Simulation summary

crystal; space group; system; method; nearest-neighbour V–N distance, charge state +2 [angstrom]; distance of the V atom from the lattice site, charge +2 [angstrom]; nearest-neighbour V–N distance, charge state +1 [angstrom]; distance of the V atom from the lattice site, charge +1 [angstrom]; nearest-neighbour V–N distance, charge state 0 [angstrom]; distance of the V atom from the lattice site, charge 0 [angstrom]
Al7GaN8; Cm; vanadium on the Ga site, an ordered alloy; DD-RSH-CAM; 1.80; 0.01; 1.86; 0.05; 1.96; 0.05